First-principles data

## Ta3Nb5 (Im-3m)
r²SCAN results
D_calc: 11.59 g/cm3
average nearest-neighbor distance: 2.862 Å
cell length a: 6.609 Å
average distance between Nb and its 8 nearest neighbours: 2.862 Å